Li3RhLa4 in Pmm2 | r²SCAN | bulk modulus B 24 GPa
Pd6AuCu in P4/mmm | PET-MAD-S 1.6 (machine-learned potential) | bulk modulus B 161 GPa
SrSbO3 in C2/m | LDA | bulk modulus B 139 GPa
Zn2Ca3As4 in C2/m | GGA-PBEsol | bulk modulus B 56 GPa
Co4WNb5 in P4/mmm | r²SCAN | bulk modulus B 221 GPa
Al2Ga2S5Se in C2 | r²SCAN | bulk modulus B 96 GPa
CuIr3N in Pm-3m | LDA | bulk modulus B 310 GPa
Cu3V in Fm-3m | GGA-PBEsol | bulk modulus B 183 GPa